DFT results

formula	space group	system	theory	computed band gap [eV]
In$_3$AlO$_6$	R3, No. 146	+1% biaxial strain in the (11-20) plane	GGA-PBEsol	1.63
Sr$_2$HfO$_4$	I4/mmm, No. 139	on the lattice of Sr2TiO4	r²SCAN	4.65